* RuO2(110) clean surface, reaction H2 → H* + H* (dissociative adsorption), 1.18 nm² supercell: r2SCAN+rVV10 (remark: r2SCAN+rVV10's magnetism here may be an artefact) transition-state Bader charge of the reacting Ru atom 1.68 e, transition-state Bader charge of the reacting O atom -0.91 e